Calculations on TiO2:Al,H (rutile, 1 Al_Ti + 1 H_i in 16 f.u.) (lowest-energy configuration found, relaxed to zero stress, space group P1, ideal rutile axes with a ≤ b, single domain at 0 K and constant strain) with r2SCAN+rVV10 with PBEsol's Born charges and ε∞ (remark: this method missed its lab check; the rutile cell can't hold a distortion that may lower it; the cell is polar, so this may be a frozen ferroelectric's response; undoped rutile TiO2 comes out much too soft) yield a permittivity between fields of ±1 MV/cm (along c) of 193, a polarization induced by 1 MV/cm (along c, in the stiffer sense) of 16.58 μC/cm², an energy density stored at 1 MV/cm (along c, in the stiffer sense) of 7.57 J/cm³, a polarization induced by 1 MV/cm (along c, in the softer sense) of 17.36 μC/cm² and an energy density stored at 1 MV/cm (along c, in the softer sense) of 7.99 J/cm³.

Calculations on OH⁻-mediated Si–N bond scission in the SiCN model cluster Si(NH2)3-N(CH3)SiH3 in water (3 additional explicit water molecules, 1 M etchant, associative pathway, not the lowest path found) with ωB97M-V/C-PCM//B3LYP-D4 (remark: this method missed its lab check; ωB97M-V's Si-N barriers are far below those from measured etch rates) yield a Gibbs energy barrier at 25 °C (largest rise from the reactants or any minimum reached first) of 74.6 kJ/mol.

Calculations on the gas-phase dissociative electron attachment e⁻ + BCl(NEt2) → BCl⁻ + NEt2 with ωB97M-V//ωB97X-D3(BJ) (remark: not checked against measurements) yield a thermochemical threshold energy at 0 K of 3.65 eV.

Calculations on the gas-phase abstraction SiHCl3 + Cl → SiCl3 + HCl with ωB97M-V//ωB97X-D3(BJ) yield a Eckart tunneling factor at the highest transition state (100 °C) of 1, a Eckart tunneling factor at the highest transition state (200 °C) of 1, a Eckart tunneling factor at the highest transition state (300 °C) of 1 and a Eckart tunneling factor at the highest transition state (400 °C) of 1.